Simulation summary

Calculations on the reaction SiH2Cl* + H* → SiH2* + HCl(g) (elimination from an adsorbed fragment; the group's Cl leaves with the other site's H, and its Si atom bonds to that site) at an atom of a step's edge and the lower terrace's nearest (Si-SiH2Cl and C-H) on otherwise H-covered 4H-SiC(000-1) with bilayer steps (2.62 nm² cell) with transition-state theory on HSE06-D3(BJ)//r2SCAN+rVV10 (remark: not checked against measurements) yield a log10 of the rate constant of crossing the barrier in s⁻¹ (1100 °C) of 2.8, a log10 of the rate constant of crossing the barrier in s⁻¹ (1350 °C) of 4.4 and a log10 of the rate constant of crossing the barrier in s⁻¹ (1600 °C) of 5.6.

Calculations on the reaction O-GaEt2* + NH3 → O-GaEt(NH2)* + C2H6 (co-reactant's ligand exchange; following O-H* + GaEt3 → O-GaEt2* + C2H6; the grafted Ga is bonded to one O and one OH of the surface) on silanol-terminated SiO$_{2}$(101) in the α-cristobalite structure, α$_{OH}$ = 4.9 OH/nm² (single silanols only) (surface supercell of 1.63 nm²) with transition-state theory on r2SCAN+rVV10 (remark: this method missed its lab check on barriers) yield a log10 of the rate constant of crossing the barrier in s⁻¹ (from the adsorbed state, 400 °C) of 4.1.

Calculations on the reaction Mg(C5H5)2(g) + H* → MgC5H5* + C5H6(g) (exchange with a surface group; the molecule's C atom bonds to the surface group's H atom, and the rest of the molecule stays on the surface) at a surface Ga atom on GaN(0001):H (θ(H) = 3/4, in-plane cell area 1.05 nm²) with transition-state theory on HSE06-D3(BJ)//r2SCAN+rVV10 (remark: not checked against measurements; crowded by its periodic images; other bonds change too; the products lie above the transition state) yield a log10 of the rate constant of crossing the barrier in s⁻¹ (from the adsorbed state, 700 °C) of 5.9, a log10 of the rate constant of crossing the barrier in s⁻¹ (from the adsorbed state, 900 °C) of 7.1 and a log10 of the rate constant of crossing the barrier in s⁻¹ (from the adsorbed state, 1100 °C) of 7.9.

Calculations on the reaction O-Hf(NMe2)3* → O-Hf(NMe2)(NMeCH2)* + HNMe2 (hydrogen transfer between ligands; following O-H* + Hf(NMe2)4 → O-Hf(NMe2)3* + HNMe2; the grafted Hf is bonded to two O of the surface) on hydroxylated m-HfO$_{2}$($\bar{1}$11) (2.3 terminal OH nm⁻², 2.3 bridging OH nm⁻²) (surface supercell of 1.31 nm²) with transition-state theory on rev-vdW-DF2//r2SCAN+rVV10 (remark: not checked against measurements; the products lie above the transition state) yield a log10 of the rate constant of crossing the barrier in s⁻¹ (100 °C) of -6.7, a log10 of the rate constant of crossing the barrier in s⁻¹ (200 °C) of -2.6, a log10 of the rate constant of crossing the barrier in s⁻¹ (300 °C) of 0.0 and a log10 of the rate constant of crossing the barrier in s⁻¹ (400 °C) of 1.9.